DFT results

According to r2SCAN+D3(BJ), a 2D sheet of Ag2TeI6 (#162) (number of layers: 2) has a calculated smallest direct gap of 1.542 eV.
According to HSE, the (010) surface of Pb7S5Se2 (P-1) (8.5 Å film) has a calculated smallest direct gap of 1.079 eV.
At the HSE level, a (110)-oriented InHg2Se surface (#12) (7.8 Å thick film) shows a calculated smallest direct gap of 1.062 eV.
According to EV93, YLaO4 (#8) has a calculated smallest direct gap of 4.038 eV.
At the HSE level, a (100)-oriented surface of rubidium trichlorostannate (RbSnCl3) (#11) (10.9 Å thick film) shows a calculated smallest direct gap of 4.330 eV.
At the HSE12s level, a (100)-oriented AlAgMg2S4 surface (#121) (11.3 Å thick film) shows a calculated smallest direct gap of 2.682 eV.
According to HISS, the (010) surface of Sc3Ga2N5 (Immm) (8.9 Å film) has a calculated smallest direct gap of 2.597 eV.
According to WC, a (100)-oriented surface of bismuth oxyselenide (Bi2O2Se) (#15) (16.5 Å thick film) has a calculated smallest direct gap of 1.507 eV.